DFT results

We ran r2SCAN+rVV10 on a free-standing (0001) film of 8 cation layers cut from α (corundum, R-3c) Al2O3 (indexed on a 4.8 × 4.8 × 13.0 Å cell, at -2% biaxial strain, bare) (remark: not checked against measurements) and found that its mean bond distance from surface O to its 3 nearest-neighbor cations is 1.78 Å and its average Bader charge on surface O atoms bonded to 3 cations is -1.65 e.